Computed values

HfMoN2 (space group Pnma) was studied in GGA-PBEsol, where its bulk modulus B equals 313 GPa.

Within GGA-PBEsol, a substitutional Ge impurity at the Ga site (site 3 of 3) in ordered Ga0.75Al0.25As (space group P21, #4) (1 in 12) is found to have a substitution energy E_sub of 0.92 eV.

The (110) surface of LiZrPtGa (space group F-43m) (11.1 Å film) was studied in r²SCAN, where its specific surface energy equals 1.72 J/m².

Within LDA, a neutral O self-interstitial in infinite-layer CaCuO2 (32-atom cell) is found to have a N(E) within ~0.4 eV of EF of 0.302 states/eV per atom.

Within GGA-PBEsol, Co5NiAg2 (space group Cm, #8) is found to have a unit-cell edge length a of 9.085 angstrom, a b-axis lattice constant of 2.579 angstrom and a c-axis lattice parameter of 8.771 angstrom.

Within r²SCAN, a substitutional Si impurity at the As site (site 2 of 4) in ordered AlAs0.8Sb0.2 (space group Cm, #8) (1 in 20) is found to have a unit-cell edge length a of 13.59 angstrom, a b-axis lattice constant of 4.059 angstrom, a c-axis lattice parameter of 10.02 angstrom, an avg. dopant–NN distance (4 neighbors) of 2.424 angstrom and a lattice volume change on a per-atom basis of 0.064 %.

Within HSE06, the (101) surface of LaAu2Ag2 (space group I4/mmm) (11.5 Å film) (remark: doubtful: it includes the strain energy of another functional's geometry) is found to have a specific surface energy of 0.97 J/m².

ordered Cd0.4Hg0.6S0.2Te0.8 (space group Cm, #8) was studied in PET-MAD-S 1.6 (machine-learned potential), where its Voigt–Reuss–Hill shear modulus equals 12.40 GPa, its modulus of elasticity (Hill average) equals 33.73 GPa, its VRH Poisson's ratio equals 0.360, its aggregate compressional wave velocity VP equals 2.884 km s⁻¹, its S-wave velocity of the polycrystalline material equals 1.347 km s⁻¹ and its elastic-constant Debye temperature TD equals 140.4 K.

Within HSE06, In substituting for Sn (site 1 of 4) in Sn4GeSi3 (space group R3m) (1 in 16) is found to have a N(E) within ~0.4 eV of EF of 0.118 states/eV per atom.

A neutral Zn vacancy (next to 2 S and 2 Se) in Cd3Zn3S4Se2 (space group P-4m2, #115) (24-atom cell, from the pure elements) was studied in PET-OMat-S (machine-learned potential), where its formation energy E_f equals 3.46 eV.

Within r²SCAN, BaMnIn3 (space group Pm-3m) is found to have a bulk modulus B of 44 GPa.

Within HSE06, a LuSF(11-20) slab (space group R-3m, #166) (3.9 Å film) is found to have a computed direct gap Eg,dir of 4.289 eV.

Within PBEsol+DMFT, a MnFe3PtNi3(110) slab (space group P4mm, #99) (3.7 Å film) is found to have a max. long-lived d moment (PM state) of 4.010 μB and a maximum instantaneous local moment of a d shell of 4.082 μB.

a Pd4Cu5(110) slab (space group I4/mmm, #139) (17.0 Å film) was studied in r²SCAN, where its specific surface energy equals 1.70 J/m².

Within HSEsol, a BaBi2O6(010) slab (space group Fddd, #70) (4.0 Å film) is found to have a computed direct gap Eg,dir of 2.993 eV. Measurements on bulk BaBi2O6 (P-31m) find an optical gap of 1.93 eV (diffuse reflectance).

Within GGA-PBEsol, a neutral Na vacancy in NaCaCoH6 (space group F-43m, #216) (36-atom cell, from the pure elements) is found to have a formation energy E_f of 3.39 eV.

V substituting for Ta (site 2 of 2) in 4Hb-TaSe2 (space group P63/mmc) (25% V) was studied in rVV10, where its N(E) within ~0.4 eV of EF equals 0.545 states/eV per atom and its maximum local spin moment equals 0.877 μB.

MoSSe (space group Pmmn, #59) was studied in MACE-MPA-0+D3(BJ) (machine-learned potential), where its mean atomic volume equals 18.9 Å3/atom.

Within vdW-DF-cx, Sc2MnPt9 (space group P4/mmm) is found to have a N(E) within ~0.4 eV of EF of 0.703 states/eV per atom, a spin polarisation near the Fermi level of 16.38 % and a maximum local spin moment of 3.796 μB.

a Ti2MnIn(110) slab (space group P4/mmm, #123) (6.4 Å film) was studied in HISS, where its workfunction equals 4.74 eV.

Within r²SCAN, the (100) surface of Ta3NbN4 (space group Imm2) (4.4 Å film) is found to have a computed bandgap of 0.00 eV.

A neutral O vacancy (next to 1 Cu) in Ba2CuO4 (space group I4/mmm, #139) (35-atom cell) was studied in HSE06 (remark: doubtful: the average over energy may be far from the value at the Fermi level itself, and can even change the other way), where its N(E) within ~0.4 eV of EF equals 0.161 states/eV per atom.

Rh substituting for Ru in NaLa2RuO6 (space group P21/c) (1 in 4) was studied in r2SCAN+rVV10 (remark: not the ground state; doubtful), where its substitution energy E_sub equals 1.79 eV.

Within r2SCAN+SOC, the (100) surface of NaAcPb2S4 (space group I4/mmm) (5.9 Å film) (remark: doubtful: it includes the strain energy of another functional's geometry) is found to have a specific surface energy of 0.27 J/m².